Calculated properties

| Crystal | Case | Theory | Remark | Result |
|---|---|---|---|---|
| ZrO2:Ga,Nb (12.5 and 12.5 cat%, respectively) in the monoclinic P21/c phase | stress-free, Zr24Ga4Nb4O64 SQS supercell, one configuration | DFT-HSE06 | not checked against measurements | average high-frequency dielectric constant ε∞ 4.60 |
| a-C:H with a hydrogen content of 36 at.% (simulation cell C96H54) | one CO2 molecule, diffusion bottleneck in a single cell, its center 1.79 Å from the closest atom of the guest-free glass, closest contact d(O–H) = 1.90 Å | r2SCAN on r2SCAN+rVV10 geometries | not checked against measurements; the glass is a bond-switching model; for the intact gas, which may also react with the glass | percolation barrier for permeation through the glass, measured from the free gas 1.51 eV; diffusion barrier (highest point on the lowest-barrier path through the glass, relative to the lowest-energy site) 1.66 eV |